Computed values

| Formula | Symmetry | System | Method | Result |
|---|---|---|---|---|
| VTe2 (vanadium ditelluride) | - | sheet | HSE06 | largest atomic spin magnetic moment 1.776 μB |
| NiGa2S4 (nickel gallium sulfide) | C2/m, No. 12 | - | B3LYP | largest atomic spin magnetic moment 1.416 μB |
| GdRu4Sb12 | Im-3 | - | PBE+U | largest atomic spin magnetic moment 6.930 μB |
| MgCoO2 | Pmn2_1, No. 31 | +1% equibiaxial strain in (010) | PBEsol | largest atomic spin magnetic moment 2.350 μB; strain energy per atom 0.977 meV per atom; average in-plane stress (σxx + σyy)/2 (tensile > 0) 1.462 GPa |